Simulation summary

Calculations on LuSc3C2F4 (No. 8) with HSE06 yield a volume of 13.4 Å³ per atom.
Calculations on V2TiMoO8 (No. 71) with r2SCAN yield a volume of 10.4 Å³ per atom.
Calculations on Y4Co2Pd (C2/m) with r2SCAN yield a volume of 21.6 Å³ per atom.
Calculations on NiCu5Al4 (No. 8) with PET-OMat-S (machine-learned potential) yield a volume of 13.4 Å³ per atom.
Calculations on TlHfS2F (P21/m) with PBEsol yield a volume of 23.0 Å³ per atom.
Calculations on K2PtBr4 (P4/mmm) with MACE-MPA-0+D3(BJ) (machine-learned potential) yield a volume of 34.3 Å³ per atom.
Calculations on Sc2Bi (P4/nmm) with MACE-MPA-0 (machine-learned potential) yield a volume of 24.7 Å³ per atom.
With r2SCAN, we obtain for KIn2ClBr2 (I4/mmm) a volume of 35.0 Å³ per atom.
Calculations on Pb3Se2Te (No. 164) with r2SCAN yield a volume of 31.2 Å³ per atom.
Calculations on LaYPt2 (No. 38) with r2SCAN+SOC yield a volume of 23.6 Å³ per atom.
With r2SCAN+rVV10, we obtain for CaPb2Br6 (No. 12) a volume of 33.3 Å³ per atom.
With r2SCAN+rVV10, we obtain for Y3NiZn2 (P2/m) a volume of 21.0 Å³ per atom.